Computed values

SevenNet-0 (machine-learned potential) run on LuY2Co9 in R-3m finished: elastic stiffness c44 = 32.16 GPa, Γ-point frequency of the computational cell's topmost phonon branch = 274.0 1/cm, Poisson's ratio (Voigt–Reuss–Hill average) = 0.371, vL (polycrystal) = 4.235 km s⁻¹, polycrystalline transverse sound velocity = 1.917 km s⁻¹, θD from the mean sound velocity = 264.8 K